ordered InTe0.5Se0.5 (R3m)
functional: PBE+D3(BJ)
shear modulus (Hill average): 13.36 GPa
Young's modulus (Hill average): 34.06 GPa
elastic constant C11: 54.54 GPa
elastic constant C12: 16.25 GPa
elastic constant C13: 15.02 GPa
elastic constant C33: 32.54 GPa

ordered Ta0.5Nb0.5VO5 (Pm), +2.4% (100) biaxial strain
functional: DFT (PBEsol)
energy relative to the unstrained cell: 14.38 meV/atom
mean in-plane stress, positive in tension: 6.520 GPa

ScInBi2O6 (R3)
functional: MACE-MPA-0 (machine-learned potential)
volume: 14.6 Å³ per atom

Al4Ga4NP7 (Cm)
functional: DFT (PBE)
volume: 19.5 Å³ per atom

Ba2O6RuTi (P4/mmm)
functional: SevenNet-l3i5 (machine-learned potential)
bulk modulus: 156 GPa

NbS2Te2W (P3m1)
functional: DFT (PBEsol)
density of states within about 0.2 eV of the Fermi level: 0.631 states/eV per atom

YReOs2Si2 (Cmmm), at 3 GPa
functional: PET-OMAD-S (machine-learned potential)
volume: 15.8 Å³ per atom

CGeSiSn (R3m), strained +3% in shear between [1-100] and [11-20]
functional: PET-OMAD-S (machine-learned potential)
energy relative to the unstrained cell: 3.151 meV/atom
shear stress: 1.853 GPa

half-Heusler ScAuSn (F-43m)
functional: DFT (PBE)
lowest optical phonon at the zone centre (negative if imaginary): 144.7 cm⁻¹

Hf2MoN4Zr (P4mm), under 4 GPa
functional: r2SCAN meta-GGA
density of states within about 0.2 eV of the Fermi level: 0.412 states/eV per atom

Cu2HfSc (P4/mmm), uniaxial ε_[100] = +1%, ε_⊥ = 0
functional: DFT (PBEsol)
remark: without LO-TO splitting
highest zone-center phonon: 217 cm⁻¹

SrGa2 (strontium digallide) (P6/mmm), uniaxial [1-100] strain of +0.8%
functional: r2SCAN meta-GGA
lowest optical phonon at the zone centre (negative if imaginary): 82.13 cm⁻¹